According to r2SCAN+rVV10, one In atom on free-standing monolayer h-BN with a four-atom hole (one N and its three neighbours) whose 6 rim atoms are replaced by O (where it lands) (remark: this method missed its lab check) has a distance from the sheet's mid-plane of 2.24 Å. At the r²SCAN level, Y,Ta:HfO2, orthorhombic Pbcn, 12.5% Y + 12.5% Ta on cation sites (stress-free, one quasi-random Hf24Y4Ta4O64 cell) (remark: not checked against measurements) shows a shortest edge of the pseudocubic cell of 4.933 Å, a middle edge of the pseudocubic cell of 5.241 Å and a longest edge of the pseudocubic cell of 5.749 Å. According to r2SCAN ΔSCF, an O atom (neighbours Ga at 1.82 Å (which has 4 O), Zn at 1.97 Å (5 O), In at 2.03 Å (6 O)) in amorphous In-Ga-Zn oxide (In:Ga:Zn = 1:3:6) (defect-free, quenched sample 4) (remark: not checked against measurements; a learned potential made the glass) has a core-level O 1s binding-energy shift (relative to its element's mean in the defect-free film) of -0.24 eV. According to rev-vdW-DF2, the decomposition of adsorbed Ta(CH3CH(CH2)CH3)I4 into adsorbed TaI4 and adsorbed CH3CH(CH2)CH3 on the Al-terminated (110) surface of Al3Ta (remark: this method missed its lab check) has an activation barrier from the adsorbed reactant of 0.17 eV. At the PBEsol level, Ba-substituted perovskite SrTiO3 (3 Ba on Sr sites per 4 formula units) (lowest arrangement found, (111) film at +2% biaxial strain, space group Pm, pseudocubic axes a ≤ b ≤ c) (remark: not checked against measurements; for one orientation of the dopants) shows a lattice constant a of 3.998 Å, a lattice constant b of 4.015 Å, a lattice constant c of 4.015 Å, a volume per formula unit of 64.43 Å³, a mean bond angle at the anions that join octahedra of 170.8 degrees and a largest deviation of a cell angle from 90° of 1.1 degrees. At the PBEsol (partly with r2SCAN force constants) + T-matrix level, Ir_C in 4H-SiC in P6_3mc, #186 (4H polytype, quasi-cubic (k) C site, charge +1) (remark: not checked against measurements; the defect's scattering is probably a little low; a weak resonance can come from the cell's size; from a small supercell, whose images affect the defect strongly) shows a resonant phonon-scattering frequency of 2.0 THz. According to PBEsol on r2SCAN geometries, ruthenium diffusing interstitially in Zr in P6_3/mmc, #194 (remark: not checked against measurements; activation energies built on it missed their lab check) has a migration barrier (in all three dimensions) of 0.26 eV. At the PBE0-D3(BJ)//ωB97X-D3(BJ) level, the gas-phase dissociative electron attachment e⁻ + AlCl(NHtBu) → Al(NHtBu) + Cl⁻ (remark: not checked against measurements) shows a thermochemical threshold energy at 0 K of -0.07 eV. According to LDA, a bilayer of MoSSe (S-Mo-Se from the bottom) on WSe2 sliding from AbA BaB to AbA CbC stacking (sites lettered from the bottom, anions in capitals, strained to a common lattice) (remark: not checked against measurements) has a peak interlayer shear stress (out of AbA BaB stacking) of 762 MPa. According to CCSD(T)//ωB97X-D3(BJ), gaseous CFBrI (name: bromofluoroiodomethyl radical) has an adiabatic ionization energy of 7.81 eV. According to r2SCAN with half a core hole, an O atom (neighbours Zn at 1.95 Å (which has 4 O), Zn at 1.98 Å (4 O), In at 2.08 Å (6 O), In at 2.08 Å (6 O)) in amorphous In-Zn oxide (In:Zn = 1:3) (defect-free, quenched sample 3, 1 eV broadening, energy scale calibrated to ZnO's measured peak) (remark: such values missed their lab check; a learned potential made the glass) has an onset of the O K-edge absorption (where the cross-section reaches 0.25 Mb) of 532.16 eV, a centroid of the O K-edge absorption (over 528 to 548 eV) of 539.12 eV and a peak energy of the O K-edge absorption (the only peak) of 538.1 eV. According to r²SCAN, an O atom (bonded to 2 Ga and 1 Zn; 3.87 Å from the defect) at an O vacancy (charge +2; the missing O was bonded to 1 In, 1 Ga and 2 Zn; nearest metals Zn at 1.7 Å, Zn at 2.1 Å, Ga at 2.3 Å, In at 2.7 Å and Zn at 3.1 Å) in a-In–Ga–Zn–O with cation ratio In:Ga:Zn = 1:1:4 (remark: such values missed their lab check; a learned potential made the glass) has a quadrupole coupling C_Q of ¹⁷O of 5.66 MHz and a field-gradient asymmetry η of 0.39. According to HSE06 ΔSCF on r2SCAN+rVV10 geometries, a Si atom (in C4H12NSi; bonded to 2 C and N, and to N of the surface) of reacted SiMe3(NMe2) (split into C4H12NSi (on Ga and N) and CH3 (on Ga)) on bare GaN(10-10) (coverage 1.01 per nm²) (remark: not checked against measurements; other products may be lower) has a core-level Si 2p3/2 binding-energy shift (relative to Si bonded to N and 3 C in gaseous SiMe3(NMe2)) of 0.52 eV. According to PBEsol + Boltzmann transport with a constant relaxation time, Nb1 Re1 Si1 in P-62m, #189 (r2SCAN structure) (remark: the same calculation in r2SCAN missed its lab check on Hall coefficients for a constant mean free path; so anisotropic that a polycrystal's value can lie far from the mean) has an ordinary weak-field Hall coefficient at 295 K (negative if electron-like) (field along a) of -1.42 ×10⁻¹⁰ m³/C, an ordinary weak-field Hall coefficient at 295 K (negative if electron-like) (field along c) of 0.369 ×10⁻¹⁰ m³/C and an ordinary weak-field Hall coefficient at 295 K (negative if electron-like) (averaged over directions) of -0.826 ×10⁻¹⁰ m³/C. At the ωB97M-V/SMD//B3LYP-D4 level, water-induced Si–N bond scission in aqueous Si(CH3)(NH2)2-NHSiH3 (a molecular model of SiCN) (3 further explicit waters, in pure water, associative path) (remark: this method missed its lab check) shows a Gibbs energy of the fourth transition state relative to the separated reactants (Si-N breaks, 25 °C) of 20.7 kJ/mol and a Gibbs energy of the product complex relative to the separated reactants (25 °C) of -37.4 kJ/mol. According to HSE06 (partly with r2SCAN force constants) + T-matrix and Boltzmann transport, As_Zn in wurtzite ZnO in P6_3mc, #186 (charge +1, no free-carrier scattering, 1e20 defects/cm³, averaged over directions) (remark: the same calculation in r2SCAN missed its lab check on dopants that give free carriers; the defect's scattering is probably a little low) has a lattice thermal conductivity at 300 K (free paths limited by boundaries to 20 nm) of 8.02 W/(m K), a lattice thermal conductivity at 300 K (free paths limited by boundaries to 100 nm) of 12.7 W/(m K) and a lattice thermal conductivity at 300 K (free paths limited by boundaries to 1000 nm) of 18.1 W/(m K). At the r²SCAN level, polar orthorhombic (Pca21) ZrO2 with Ti on 6.25% of the cation sites ((001) film at 0% biaxial strain, one quasi-random Zr30Ti2O64 cell, single domain, axis 1 the long one and 3 along the polarization as counted from fluorite) (remark: not checked against measurements) shows an elastic constant C11 of 281 GPa, an elastic constant C22 of 365 GPa, an elastic constant C33 of 366 GPa, an elastic constant C23 of 110 GPa, an elastic constant C13 of 69 GPa and an elastic constant C12 of 96 GPa. At the r²SCAN level, the (V_Si + Se_Si) complex in diamond cubic Si (net spin 1 μB at charge +1 and 2 μB at charge 0) (remark: the spin is unsure) shows a mass-weighted displacement ΔQ between the charge states (+1/0) of 3.10 amu^½ Å and a largest displacement of an atom between the charge states (+1/0) of 0.25 Å. At the ωB97M-V/SMD//B3LYP-D4 level, the aqueous cleavage of the Si-O bond of SiF3-OSO2OH (a cluster model of SiO2 in sulfuric acid) by water (helped by H3PO4) (3 further explicit waters, etchant at 1 mol/L, associative path) (remark: this method missed its lab check) shows an electronic energy of the reactant complex relative to the separated reactants of -106.4 kJ/mol, an electronic energy of the first transition state relative to the separated reactants (Si-O forms) of -99.4 kJ/mol, an electronic energy of the first intermediate relative to the separated reactants (adduct) of -116.9 kJ/mol, an electronic energy of the second transition state relative to the separated reactants (Si-O forms) of -99.1 kJ/mol, an electronic energy of the second intermediate relative to the separated reactants (adduct) of -145.6 kJ/mol and an electronic energy of the third transition state relative to the separated reactants (H transfer) of -123.3 kJ/mol. At the r2SCAN+rVV10 level, TiO2 (anatase, 8 f.u.) with Ga on 1 of the Ti sites and 1 H in interstitial positions (lowest arrangement found, stress-free, space group P1) (remark: not checked against measurements) shows a mean bond length of Ti of 1.944 Å, a shortest bond of Ti of 1.849 Å, an effective coordination number of Ti of 5.9, a largest displacement of Ti from its ideal site of 0.12 Å, a mean bond length of Ga of 1.966 Å and a shortest bond of Ga of 1.919 Å. At the harmonic transition-state theory on RPBE//rev-vdW-DF2 level, the reaction SiCl3CH3* → SiCl2CH3* + Cl* on Si-terminated MnP-type RhSi(011) (axes b < a < c) (remark: the reactant is unbound in this method, so this means little) shows a log10 of the forward rate constant in s⁻¹ (200 °C) of -0.3, a log10 of the forward rate constant in s⁻¹ (300 °C) of 1.9 and a log10 of the forward rate constant in s⁻¹ (400 °C) of 3.5. According to scalar-relativistic r2SCAN, an isolated system of one neutral potassium atom and one neutral iron atom (lowest electronic state found, head-on collision, by centre-of-mass energy) (remark: not checked against measurements) has a distance of closest approach (at 1 eV) of 1.963 Å, a distance of closest approach (at 3 eV) of 1.726 Å, a distance of closest approach (at 10 eV) of 1.427 Å, a distance of closest approach (at 30 eV) of 1.179 Å, a distance of closest approach (at 100 eV) of 0.905 Å and a distance of closest approach (at 300 eV) of 0.693 Å. At the r2SCAN+rVV10 level, the reaction Si-O + CH3OH → Si-OCH3 + H-O of one molecule with one Si-O bond in Si27C18O45H54 model of organosilicate glass (SiCOH) with a methyl-to-silicon ratio of 2:3 (at one 1.63 Å bond picked for a low transition state, with the attacked Si bonded to 4 O, and the leaving O to 2 Si at an angle of 134° to the bond) (remark: this method missed its lab check on reaction energies; the glass is a bond-switching model) shows a reaction energy (from the free gas and the empty glass, negative if favourable) of -0.49 eV. At the RPBE + transition-state theory with r2SCAN vibrations level, Ca_i in Al2 Ca1 in Fd-3m, #227 (remark: the same calculation in r2SCAN missed its lab check on diffusion in compounds; its lowest form is Ca on Al's site plus Al interstitial; a lower path may exist) shows a log10 of the defect's own diffusion coefficient in cm²/s at 300 °C of -13.6. At the harmonic transition-state theory on optB88-vdW//rev-vdW-DF2 level, the reaction SiIOH* → OH* + SiI* on Si-terminated tetragonal WSi2(112) (remark: the same calculation in rev-vdW-DF2 missed its lab check on barriers) shows a log10 of the forward rate constant in s⁻¹ (200 °C) of 8.0, a log10 of the forward rate constant in s⁻¹ (300 °C) of 8.8, a log10 of the forward rate constant in s⁻¹ (400 °C) of 9.3 and a log10 of the backward rate constant in s⁻¹ (300 °C, per site at unit coverages) of 6.7. According to r²SCAN, an O atom (of a hydroxyl; neighbours Ga at 1.87 Å (which has 4 O), In at 2.21 Å (6 O), Zn at 2.30 Å (5 O); H at 0.977 Å; 0.98 Å from the defect) at interstitial H (charge +1; as a hydroxyl; nearest metals Ga at 2.4 Å, Zn at 2.7 Å, In at 2.7 Å, Ga at 2.8 Å and In at 3.0 Å) in a-In–Ga–Zn–O with cation ratio In:Ga:Zn = 1:2:1 (remark: such values missed their lab check; a learned potential made the glass) has a quadrupole coupling C_Q of ¹⁷O of -6.29 MHz and a field-gradient asymmetry η of 0.82. At the rev-vdW-DF2//r2SCAN+rVV10 level, the reaction Zn* + 2 F* + 2 HCOOH(g) → Zn vacancy + Zn(HCOO)2(g) + 2 HF(g) at a top Zn atom (originally bonded to 5 F) on ZnF2(110) (1.65 nm² cell) (remark: r2SCAN+rVV10 missed its lab check on which materials etch) shows an overall reaction energy per atom removed of 2.75 eV. According to r2SCAN-D4//ωB97X-D3(BJ), the gas-phase dissociative electron attachment e⁻ + WF5(OEt) → WF5 + OEt⁻ (remark: not checked against measurements) has a thermochemical threshold energy at 0 K of 2.59 eV. At the r2SCAN with HSE06 band edges level, C_O in bixbyite Sc2O3 (remark: such peaks were too low in GaN) shows an emission peak if radiative (hole capture at charge +1) of 1.88 eV. According to r2SCAN+rVV10, an F atom (in F3W; bonded to W) of the adsorbed product of the step WF4* → WF3* + F* (earlier: WF6 dissociates at its bond to F, then the fragment gives F to the face) on bare Ru(0001) (coverage 0.99 per nm²) (remark: the product may have lower forms) has a bond length F-W of 1.88 Å and a height above the adsorbate-free surface's top heavy atom of 3.8 Å. At the r2SCAN+rVV10 level, the reaction Si-CH3 + H2 → Si-H + CH4 of one molecule with one Si-CH3 bond in methyl-terminated OSG (SiCOH) with Me/Si ≈ 0.33 (Si30C10O55H30 cell) (at one 1.83 Å bond picked for a low product, with the attacked Si bonded to 3 O and 1 C, and the leaving C to 3 H and 1 Si at angles of 110°, 111° and 112° to the bond, with the molecule beside it, before it reacts) (remark: the glass is a bond-switching model) shows a Bader charge of the attacked Si of 3.15 e, a Bader charge of the leaving C of -0.80 e, a Bader charge of the molecule's attacking H of 0.01 e and a Bader charge of the transferred H of -0.01 e. According to r2SCAN+rVV10, MoOF4 adsorbed on Cu2O(100) with 5.6 bridging OH per nm² (a model of copper's native oxide) (1.43 nm² cell) (remark: not checked against measurements; an electron probably moves on adsorption) has a molecular adsorption energy (negative if bound) of -1.78 eV.